Computed values

* tetragonal Hf1 N2 Zn1 in I-42d, no. 122, biaxial ε∥ = +2.4%, (001) plane: DFT (LDA) average high-frequency dielectric constant 6.794, direction-averaged n(0) 2.607, optical birefringence (extraordinary minus ordinary) -0.001
* rhombohedral Ba4 Mg1 S5 in R-3m, no. 166, fixed Ba4MgSe5 cell: r²SCAN+D3(BJ) average high-frequency dielectric constant 4.500, direction-averaged n(0) 2.121, optical birefringence (extraordinary minus ordinary) -0.002
* rhombohedral Al3 Ga2 Sb5 in R3m, no. 160, under an applied pressure of 4 GPa: DFT (r2SCAN) (remark: doubtful) average high-frequency dielectric constant 11.36, direction-averaged n(0) 3.370
* Cs5RbCl2Br4 in C2/m: DFT (PBEsol) average high-frequency dielectric constant 2.594, direction-averaged n(0) 1.611